1. β-ZrF4(100) with one added ZrF4 unit, reaction Zr(NMe2)4* → Zr(NMe2)4(g) at the added Zr atom (originally bonded to 6 F), 1.54 nm² cell: rev-vdW-DF2//r2SCAN+rVV10 (remark: not checked against measurements; a state may be metastable) desorption energy (E<sub>des</sub>) of the etch product 2.28 eV
2. InF<sub>3</sub>(01-12) surface, reaction In(OiPr)3* → In vacancy + In(OiPr)3(g) at a top In atom (originally bonded to 6 F), 1.17 nm² supercell: HSE06-D3(BJ)//r2SCAN+rVV10 (remark: not checked against measurements; a state may be metastable) desorption energy (E<sub>des</sub>) of the etch product 4.89 eV
3. sixfold-coordinated site on the α-AlF<sub>3</sub> (01-12) surface, reaction Al(CF3COO)3* → Al vacancy + Al(CF3COO)3(g) at a top Al atom (originally bonded to 6 F), 1.92 nm² supercell: HSE06-D3(BJ)//r2SCAN+rVV10 (remark: not checked against measurements; a state may be metastable) desorption energy (E<sub>des</sub>) of the etch product 5.03 eV
4. F-terminated m-ZrO<sub>2</sub>(-111) (18.0 F nm⁻²), reaction Zr(OCH3)4* → Zr vacancy + Zr(OCH3)4(g) at a top Zr atom (originally bonded to 6 F; already out on the surface, 6.4 Å from its lattice site), 1.33 nm² supercell with the surface rebuilt: rev-vdW-DF2//r2SCAN+rVV10 (remark: not checked against measurements; includes a rearrangement of the surface; the surface has many rebuilt forms, and lower ones may exist; the surface is metastable, as it has a lower form) desorption energy (E<sub>des</sub>) of the etch product 3.17 eV
5. amorphous ZrF<sub>4</sub>, reaction Zr(OCH3)2* + 2 F* → Zr vacancy + ZrF2(OCH3)2(g) at a top Zr atom (originally bonded to 6 F), 1.39 nm² supercell: RPBE//r2SCAN+rVV10 (remark: not checked against measurements; one site of one small amorphous model) desorption energy (E<sub>des</sub>) of the etch product 1.61 eV